Task: estimate the r²SCAN result for Mn3Se8Ta2 [#55].
Answer: log moment slope with log volume 0.36 and hydrostatic bulk modulus 21.0 GPa

Q: What does r²SCAN give for CaFeGe2Ni [#119]?
A: The plasma frequency is 3.21 eV, the rms Fermi velocity is 3.82 ×10⁵ m/s, the resistivity times mean free path is 18.8 ×10⁻¹⁶ Ω m², the lowest plasma frequency is 1.10 eV, the highest plasma frequency is 3.86 eV and the resistivity times mean free path along best axis is 13.2 ×10⁻¹⁶ Ω m².

Task: estimate the r²SCAN result for AgKS3Zr [#11].
Answer: distance to the next valence band 0.36 eV

Q: What does HSE06 give for BrCsF4 [#71]?
A: The calculated least direct gap is 5.17 eV and the calculated band gap with spin-orbit coupling is 5.13 eV.